At the DFT-PBEsol level, InAlPAs (R3m) (remark: doubtful) shows a static εr of 12.9.